First-principles data

At the rev-vdW-DF2 level, NH3 on EtCp-precovered Mo(110) (2.3 EtCp/nm²) (1.75 nm² cell) shows a net Bader charge of the adsorbate of 0.06 e, an adsorption-induced work function change of -0.06 eV and a maximum harmonic vibrational wavenumber of the adsorbate of 3454 cm^-1.

According to binary-encounter-Bethe (BEB) theory on G0W0 levels//ωB97X-D3(BJ), gaseous SeO2(OH)2 (name: dihydroxodioxoselenium) (remark: not checked against measurements) has an electron-impact total ionization cross section (TICS) at 200 eV of 8.42 Å², an electron-impact total ionization cross section (TICS) at 500 eV of 5.27 Å² and an electron-impact total ionization cross section (TICS) at 1000 eV of 3.28 Å².